Simulation summary

W2P3 (tungsten phosphide) (C2/m) by DFT (r2SCAN) → heat of formation -0.40 eV/atom
Zn8Ge8Sb15N (C2) by HSEsol → heat of formation 0.01 eV/atom